First-principles data

We ran r²SCAN on Lu2ZrRh (P4/mmm) (on the lattice of Hf2ZrRh) and found that its DOS within ~0.2 eV of EF is 0.907 states/eV per atom and its mean carrier speed at the Fermi energy is 3.433 10⁵ m/s.